Q: What does PBE0-D3(BJ)//ωB97X-D3(BJ) (ωB97X-V for some structures) give for the gas-phase ligand exchange WHBr4 + SiH4 → WH2Br3 + SiH3Br (remark: not checked against measurements; strong spin-orbit coupling is left out)?
A: The H(TS) − H(separated reactants) at 298 K on the doublet (S = 1/2) surface is 37.0 kJ/mol.

Q: What does r²SCAN-D4//ωB97X-D3(BJ) give for the gas-phase abstraction Zn(CH3)2 + Cl → Zn(CH2)(CH3) + HCl (remark: the same calculation in ωB97M-V missed its lab check on activation energies; the saddle lies below the separated products)?
A: The H(TS) − H(separated reactants) at 298 K on the doublet (S = 1/2) surface is -55.3 kJ/mol.

Task: estimate the CCSD(T)//ωB97X-D3(BJ) result for the gas-phase formation of SiH<sub>4</sub> and HF from SiH<sub>3</sub>F and H<sub>2</sub> by protonolysis (remark: the same calculation in ωB97M-V missed its lab check on activation energies).
Answer: Δ‡H at 298 K (singlet PES, referenced to separated reactants) 253.5 kJ/mol

Q: What does PBE0-D3(BJ)//ωB97X-D3(BJ) give for the gas-phase protolysis Mo((CH3)3CN)2Cl2 + CH3OH → Mo((CH3)3CN)2(CH3O)Cl + HCl (remark: the same calculation in ωB97M-V missed its lab check on activation energies; the saddle lies below the separated products)?
A: The Δ‡H at 298 K (singlet PES, referenced to separated reactants) is 26.1 kJ/mol.

Q: What does CCSD(T)//ωB97X-D3(BJ) give for the gas-phase protolysis Al(CH3)3 + CH3CH2OH → Al(CH3CH2O)(CH3)2 + CH4 (remark: the same calculation in ωB97M-V missed its lab check on activation energies)?
A: The Δ‡H at 298 K (singlet PES, referenced to separated reactants) is -21.6 kJ/mol.

Task: estimate the PBE0-D3(BJ)//ωB97X-D3(BJ) result for the gas-phase protolysis MnCp2 + HCOOH → Mn(HCOO)Cp + CpH (remark: the same calculation in ωB97M-V missed its lab check on activation energies; a ground state's spin is unsure).
Answer: activation enthalpy at 298 K (from separated reactants, sextet path) -19.6 kJ/mol

Task: estimate the ωB97M-V//ωB97X-D3(BJ) result for the homogeneous gas reaction in which NbHF<sub>4</sub> and SiH<sub>4</sub> swap ligands to yield NbH<sub>2</sub>F<sub>3</sub> and SiH<sub>3</sub>F (remark: not checked against measurements).
Answer: Δ‡H at 298 K (singlet PES, referenced to separated reactants) 72.4 kJ/mol

Q: What does ωB97M-V//ωB97X-D3(BJ) give for the gas-phase proton-transfer ligand exchange between Si(CH<sub>3</sub>)<sub>3</sub>(N(CH<sub>3</sub>)<sub>2</sub>) and CH<sub>3</sub>SH forming Si(CH<sub>3</sub>)<sub>3</sub>(SCH<sub>3</sub>) + HN(CH<sub>3</sub>)<sub>2</sub> (remark: this method missed its lab check on activation energies; part of the path wasn't followed, so the barrier may be higher)?
A: The Δ‡H at 298 K (singlet PES, referenced to separated reactants) is 80.5 kJ/mol.

Task: estimate the PBE0-D3(BJ)//ωB97X-D3(BJ) result for the gas-phase insertion Si(CH3)3(N(CH3)2) + SiHCl → CH3N(CH3)Si(CH3)2SiHClCH3 (remark: the same calculation in ωB97M-V missed its lab check on activation energies).
Answer: Δ‡H at 298 K (singlet PES, referenced to separated reactants) 26.0 kJ/mol

Q: What does PBE0-D3(BJ)//ωB97X-D3(BJ) give for the gas-phase formation of GeH<sub>2</sub>(OH)<sub>2</sub> and H<sub>2</sub> from GeH<sub>3</sub>OH and H<sub>2</sub>O by protonolysis (remark: the same calculation in ωB97M-V missed its lab check on activation energies)?
A: The Δ‡H at 298 K (singlet PES, referenced to separated reactants) is 148.5 kJ/mol.

Task: estimate the ωB97M-V//ωB97X-D3(BJ) result for the gas-phase silylation Ti(CH3)2Cp2 + Si2H6 → Ti(SiH3)(CH3)Cp2 + SiH3CH3 (remark: not checked against measurements; part of the path wasn't followed, so the barrier may be higher).
Answer: Δ‡H at 298 K (singlet PES, referenced to separated reactants) 189.8 kJ/mol

Q: What does ωB97M-V//ωB97X-D3(BJ) give for gas-phase protolytic ligand exchange between SnCl<sub>4</sub> and CH<sub>3</sub>CH(CH<sub>3</sub>)OH forming Sn(CH<sub>3</sub>CH(CH<sub>3</sub>)O)Cl<sub>3</sub> and HCl (remark: this method missed its lab check on activation energies; the saddle lies below the separated products)?
A: The Δ‡H at 298 K (singlet PES, referenced to separated reactants) is 37.8 kJ/mol.